Ag₄₀Au₁₅Al (space group P1, no. 1); r²SCAN; calculated density 12.48 g cm⁻³; energy relative to competing phases 21 meV/atom; cohesion energy 3.08 eV/atom; density of states at the Fermi energy 0.26 per eV per atom
Ca8Mg8(AsO4)7(PO4)F8 (space group C2), (100) surface; r²SCAN; surface energy 1.08 J m⁻²